First-principles data

formula & symmetry & functional & computed bandgap energy [eV] & experimental value \\
\hline
MgNa2Br2Cl2 & Pbam & G0W0 with spin-orbit coupling & 7.14 & - \\
forsterite (Mg2SiO4) & - & r2SCAN0 & 8.07 & band gap = 8.4 eV (forsterite, single crystal) \\